Computed values

* NaAlSnTeSe$_{3}$ in P1: PET-OMat-S (machine-learned potential) mean atomic volume 32.9 Å3/atom
* Po$_{3}$TeCl$_{4}$ in Cm: DFT-LDA (remark: doubtful: it relaxed to a cell whose proportions differ from the given one's by over 8%) mean atomic volume 27.7 Å3/atom